Computed values

fluorinated α-Al2O3(0001), with 15.3 F per nm², reaction Al(CH3)3* → Al vacancy + Al(CH3)3(g) at a top Al atom (originally bonded to 3 O and 3 F), 1.37 nm² cell by rev-vdW-DF2//r2SCAN+rVV10 (remark: not checked against measurements) → desorption energy of the volatile etch product 0.52 eV
amorphous AlOF, reaction AlI2* + F* → Al vacancy + AlFI2(g) at a top Al atom (originally bonded to 4 F and 2 O), in a rebuilt form of the surface, 1.39 nm² cell by rev-vdW-DF2//r2SCAN+rVV10 (remark: not checked against measurements; a state may be metastable; one site of one small amorphous model) → desorption energy of the volatile etch product 4.21 eV
α-AlF3(01-12) at its fivefold site, reaction Al(py)2* + 3 F* → Al vacancy + AlF3(py)2(g) (py = pyridine) at a top Al atom (originally bonded to 5 F), 1.92 nm² cell by HSE06-D3(BJ)//r2SCAN+rVV10 (remark: not checked against measurements; a state may be metastable) → desorption energy of the volatile etch product 3.85 eV
MgF2(110) surface, reaction MgH* + F* → Mg vacancy + MgHF(g) at a top Mg atom (originally bonded to 5 F), 1.58 nm² cell by rev-vdW-DF2//r2SCAN+rVV10 (remark: not checked against measurements; a state may be metastable) → desorption energy of the volatile etch product 4.60 eV
fluorinated wz-ZnO(10-10), 11.9 F nm⁻², reaction Zn(PEt3)* + 2 F* → Zn vacancy + ZnF2(PEt3)(g) at a top Zn atom (originally bonded to 4 F and 1 O), 1.34 nm² cell by ωB97M-V//r2SCAN+rVV10 (remark: not checked against measurements; a state may be metastable; the surface is metastable, as it has a lower form) → desorption energy of the volatile etch product 3.22 eV
fluorinated m-HfO2(-111), F areal density 18.3 × 10¹⁴ cm⁻², reaction Hf(HCOO)3* + F* → Hf vacancy + HfF(HCOO)3(g) at a top Hf atom (originally bonded to already come out onto the surface, 6.3 Å from its site, and has 6 F), in a rebuilt form of the surface, 1.31 nm² cell by ωB97M-V//r2SCAN+rVV10 (remark: not checked against measurements; the surface has many rebuilt forms, and lower ones may exist; the surface is metastable, as it has a lower form) → desorption energy of the volatile etch product 4.26 eV
clean In2O3(111), bixbyite (D5_3) structure, reaction InCl3(en)* + 3 H* (on O) → In vacancy holding 3 H + InCl3(en)(g) (en = ethylenediamine) at a top In atom (originally bonded to 5 O), 1.78 nm² cell by ωB97M-V//r2SCAN+rVV10 (remark: not checked against measurements; a state may be metastable; the last uptake includes an O atom's return to its site) → desorption energy of the volatile etch product 3.70 eV
NiCl2(10-14), reaction NiBr* + Cl* → Ni vacancy + NiClBr(g) at a top Ni atom (originally bonded to 5 Cl), 1.44 nm² cell by HSE06-D3(BJ)//r2SCAN+rVV10 (remark: not checked against measurements) → desorption energy of the volatile etch product 3.33 eV
Ru(0001) with an adatom, reaction RuCl2(CO)3* → RuCl2(CO)3(g) at the added Ru atom (originally bonded to 3 Ru), 1.57 nm² cell by r2SCAN+rVV10 (remark: not checked against measurements; a ligand lies nearer to the terrace than to the adatom; a state may be metastable; its electronic state is in doubt) → desorption energy of the volatile etch product 4.85 eV
amorphous HfF4, reaction HfI4* → Hf vacancy + HfI4(g) at a top Hf atom (originally bonded to 6 F), 1.39 nm² cell by HSE06-D3(BJ)//r2SCAN+rVV10 (remark: not checked against measurements; a state may be metastable; one site of one small amorphous model) → desorption energy of the volatile etch product 1.95 eV
MgCl2(10-14) surface, reaction Mg(TMEDA)* + 2 Cl* → Mg vacancy + MgCl2(TMEDA)(g) (TMEDA = tetramethylethylenediamine) at a top Mg atom (originally bonded to 5 Cl), 1.56 nm² cell by RPBE//r2SCAN+rVV10 (remark: not checked against measurements) → desorption energy of the volatile etch product 0.53 eV
chlorine-terminated m-HfO2(-111) with a Cl surface density of 9.2 nm⁻², reaction Hf(THF)2* + 4 Cl* → Hf vacancy + HfCl4(THF)2(g) at a top Hf atom (originally bonded to 4 O and 3 Cl), 1.31 nm² cell by ωB97M-V//r2SCAN+rVV10 (remark: not checked against measurements; a state may be metastable; crowded by its periodic images; includes the strain of a crowded layer; may include a rearrangement of the surface) → desorption energy of the volatile etch product 1.96 eV
fluorine-passivated β-Ga2O3(010) with 11.6 fluorine atoms per nm², reaction Ga(py)2* + 3 F* → Ga vacancy + GaF3(py)2(g) (py = pyridine) at a top Ga atom (originally bonded to 3 F and 2 O), 1.37 nm² cell by HSE06-D3(BJ)//r2SCAN+rVV10 (remark: not checked against measurements; a state may be metastable; crowded by its periodic images; the surface is metastable, as it has a lower form) → desorption energy of the volatile etch product 4.02 eV
(100) ScF3 at the fivefold site, reaction Sc(C2H5)* + 2 F* → Sc vacancy + ScF2(C2H5)(g) at a top Sc atom (originally bonded to 5 F), 1.62 nm² cell by ωB97M-V//r2SCAN+rVV10 (remark: not checked against measurements; the vacancy's form may be peculiar to r2SCAN+rVV10) → desorption energy of the volatile etch product 5.10 eV
LaCl3(10-10) surface, reaction La(OiPr)2* + Cl* → La vacancy + LaCl(OiPr)2(g) at a top La atom (originally bonded to 8 Cl), 1.96 nm² cell by rev-vdW-DF2//r2SCAN+rVV10 (remark: not checked against measurements) → desorption energy of the volatile etch product 4.57 eV
β-ZrF4 (100) facet, reaction ZrH3* + F* → Zr vacancy + ZrH3F(g) at a top Zr atom (originally bonded to 6 F), 1.54 nm² cell by r2SCAN+rVV10 (remark: not checked against measurements) → desorption energy of the volatile etch product 3.77 eV
β-ZrF4(100), reaction ZrBr* + 3 F* → Zr vacancy + ZrF3Br(g) at a top Zr atom (originally bonded to 6 F), 1.54 nm² cell by HSE06-D3(BJ)//r2SCAN+rVV10 (remark: not checked against measurements) → desorption energy of the volatile etch product 3.09 eV
MnCl2(10-14) surface, reaction Mn(TMEDA)* + 2 Cl* → Mn vacancy + MnCl2(TMEDA)(g) (TMEDA = tetramethylethylenediamine) at a top Mn atom (originally bonded to 5 Cl), 1.58 nm² cell by ωB97M-V//r2SCAN+rVV10 (remark: not checked against measurements) → desorption energy of the volatile etch product 2.73 eV
InF3(01-12) surface, reaction In(NMe2)* + 2 F* → In vacancy + InF2(NMe2)(g) at a top In atom (originally bonded to 6 F), 1.17 nm² cell by HSE06-D3(BJ)//r2SCAN+rVV10 (remark: not checked against measurements) → desorption energy of the volatile etch product 4.97 eV
SnF4(001) surface, reaction Sn(NMe2)2* + 2 F* → Sn vacancy + SnF2(NMe2)2(g) at a top Sn atom (originally bonded to 6 F), 1.65 nm² cell by r2SCAN+rVV10 (remark: not checked against measurements; a state may be metastable) → desorption energy of the volatile etch product 4.93 eV
(01-12) GaF3 at the fivefold site, reaction Ga(OCH3)* + 2 F* → Ga vacancy + GaF2(OCH3)(g) at a top Ga atom (originally bonded to 5 F), 2.01 nm² cell by RPBE//r2SCAN+rVV10 (remark: not checked against measurements) → desorption energy of the volatile etch product 2.46 eV
CoCl2(10-14), reaction Co(py)* + 2 Cl* → Co vacancy + CoCl2(py)(g) (py = pyridine) at a top Co atom (originally bonded to 5 Cl), 1.49 nm² cell by r2SCAN+rVV10 (remark: not checked against measurements) → desorption energy of the volatile etch product 2.71 eV
δ-ZnCl2 (100) slab, reaction Zn(TMEDA)* + 2 Cl* → Zn vacancy + ZnCl2(TMEDA)(g) (TMEDA = tetramethylethylenediamine) at a top Zn atom (originally bonded to 4 Cl), 1.82 nm² cell by rev-vdW-DF2//r2SCAN+rVV10 (remark: not checked against measurements) → desorption energy of the volatile etch product 1.48 eV
CuI(110), reaction Cu(py)* + I* → Cu vacancy + CuI(py)(g) (py = pyridine) at a top Cu atom (originally bonded to 3 I), 1.52 nm² cell by rev-vdW-DF2//r2SCAN+rVV10 (remark: not checked against measurements; includes a rearrangement of the surface; the vacancy's form may be peculiar to r2SCAN+rVV10) → desorption energy of the volatile etch product 2.18 eV
ZnF2(110) with a single ZnF2 unit added, reaction Zn(acac)* + F* → ZnF(acac)(g) at the added Zn atom (originally bonded to 5 F), 1.65 nm² cell by RPBE//r2SCAN+rVV10 (remark: not checked against measurements) → desorption energy of the volatile etch product 0.78 eV
LaF3(0001) surface, reaction La(C2H5)* + 2 F* → La vacancy + LaF2(C2H5)(g) at a top La atom (originally bonded to 9 F), 1.33 nm² cell by rev-vdW-DF2//r2SCAN+rVV10 (remark: not checked against measurements) → desorption energy of the volatile etch product 5.12 eV